Within r²SCAN+rVV10, K3ThCl7 (Cm) is found to have a nearest neighbours (Th–Cl) of 2.75 Å and a nearest neighbours (K–Cl) of 3.04 Å. Rb10Au4Se (R-3m) was studied in r²SCAN, where its mean Bader charge (Rb) equals 0.68 e, its mean Bader charge (Au) equals -1.28 e and its mean Bader charge (Se) equals -1.56 e. PbCo(PO4)2 (C2/m) was studied in r²SCAN+U, where its volume equals 12 Å³/atom. Within r²SCAN, phenakite-type Be2GeO4 is found to have a theoretical band gap of 5.0 eV. Within r²SCAN+rVV10, BaAcInS4 (P21/m) is found to have a theoretical least direct gap with spin-orbit coupling of 2.25 eV. Within HSE06, CmI2Br (C2/m) is found to have a theoretical least direct gap of 3.86 eV and a theoretical band gap with spin-orbit coupling of 3.44 eV. Y4S3 (R-3m) was studied in r²SCAN+rVV10, where its nearest neighbours (Y–S) equals 2.70 Å. HfRhIrGa (I-4m2) was studied in r²SCAN, where its electrons per atom (filled shells, Ga 4s) equals 1.1, its band centre from the Fermi level (filled shells, Ga 4s) equals -7.61 eV, its electrons per atom (filled shells, Ga 4p) equals 2.3 and its band centre from the Fermi level (filled shells, Ga 4p) equals -4.08 eV.